DFT results

At the rev-vdW-DF2 level, an ordered monolayer of the carboxylic acid C7H6O2 (R-COOH → RCOO* + ½ H2, R = phenyl) on bare ZrN(100) (3.82 molecules per nm², 2 per cell) shows a mean number of bonds to the surface of 2 per molecule and a mean bond length from the molecule's O to the surface's Zr of 2.20 Å.

According to rev-vdW-DF2, an ordered monolayer of the phosphonic acid C6H2F5O3P (R-PO(OH)2 → RPO3H* + ½ H2, R = pentafluorophenyl) on clean Au(111) single-crystal surface (molecules packed at 3.92 per nm², 2 to a cell) (remark: without the herringbone reconstruction) has a mean number of bonds to the surface of 2 per molecule and a mean bond length from the molecule's O to the surface's Au of 2.31 Å.

At the rev-vdW-DF2 level, an ordered monolayer of the phosphonic acid C6H7O3P (R-PO(OH)2 → RPO3* + H2, R = phenyl) on clean Ir(111) single-crystal surface (molecules packed at 5.24 per nm², 2 to a cell) shows a mean number of bonds to the surface of 3 per molecule and a mean bond length from the molecule's O to the surface's Ir of 2.05 Å.

At the rev-vdW-DF2 level, an ordered monolayer of the carboxylic acid C13H10O2 (R-COOH → RCOO* + H*, R = biphenyl-4-yl, H* on a surface anion) on wurtzite ZnO, clean (10-10) surface (molecules packed at 2.98 per nm², 1 to a cell) shows a mean number of bonds to the surface of 2 per molecule and a mean bond length from the molecule's O to the surface's Zn of 2.01 Å.

At the rev-vdW-DF2 level, an ordered monolayer of the carboxylic acid C13H10O2 (R-COOH → RCOO* + ½ H2, R = biphenyl-4-yl) on clean Pt(111) single-crystal surface (molecules packed at 4.28 per nm², 2 to a cell) shows a mean number of bonds to the surface of 2 per molecule and a mean bond length from the molecule's O to the surface's Pt of 2.11 Å.

According to rev-vdW-DF2, an ordered monolayer of C6H6O (R-OH → RO* + ½ H2, R = phenyl) on bare Al(111) (4.15 molecules per nm², 2 per cell) has a mean number of bonds to the surface of 1.5 per molecule and a mean bond length from the molecule's O to the surface's Al of 1.88 Å.

According to rev-vdW-DF2, an ordered monolayer of the phosphonic acid C6H7O3P (R-PO(OH)2 → RPO3H* + ½ H2, R = phenyl) on clean Ni(111) single-crystal surface (molecules packed at 3.21 per nm², 1 to a cell) has a mean number of bonds to the surface of 3 per molecule and a mean bond length from the molecule's O to the surface's Ni of 2.09 Å.